compound, system, method, remark, result
amorphous HfO2 with 6.7×10¹⁴ OH/cm², "reaction [C4H9S]* + HfCp2Cl2 → Cl* + [C4H9S]Hf(C5H5)2Cl (HfCp2Cl2 = dichlorobis(cyclopentadienyl)hafnium) at a full inhibitor layer of butanethiol (bound by BuSH + OH* → C4H9S* + H2O; 3.3 per nm²), less one molecule per cell,, 1.19 nm² cell, gas at 10 Pa", transition-state theory on ωB97M-V//r²SCAN+rVV10, "not checked against measurements; from a constrained structure, not a true saddle; in the adsorbed product the ligand only bridges to the surface; one patch of a glass that a learned potential made; the constraint may raise the top; the products lie above the transition state; with estimated vibrations", "log10(r_net / s⁻¹) per site at 150 °C, competing reactions neglected -2.8; log10(r_net / s⁻¹) per site at 250 °C, competing reactions neglected -1.3; log10(r_net / s⁻¹) per site at 350 °C, competing reactions neglected -0.4"
single Ir adatom on a 1-ML pseudomorphic Ir film on Ru(0001), -, r²SCAN+rVV10, not checked against measurements; the added element's arrangement is assumed, "surface migration energy by the hopping mechanism, easiest direction 0.358 eV"
LaF3(0001), "ligand transfer F* + Al(CH3)3 → CH3* + AlF(CH3)2, which hands CH3 to a top La atom (originally bonded to 9 F), 1.33 nm² cell", rev-vdW-DF2//r²SCAN+rVV10, r2SCAN+rVV10 missed its lab check on barriers; a higher saddle may lie on the way; a lower path may exist; the ligand ends on another atom, overall barrier including desorption (largest rise from any state to a later one) 2.09 eV
"a-InGaZnO4 (low density, 5.24 g/cc)", "O atom (bonded to 3 Ga; 3.46 Å from the defect) at an O vacancy holding two H (charge 0; as two H on metals; the missing O was bonded to 1 In, 1 Ga and 1 Zn; nearest metals Ga at 1.7 Å, Zn at 1.8 Å, In at 2.7 Å, Zn at 2.8 Å and In at 3.5 Å)", HSE06 on r²SCAN geometries, such values missed their lab check; a learned potential made the glass, NQCC C_Q for ¹⁷O 5.28 MHz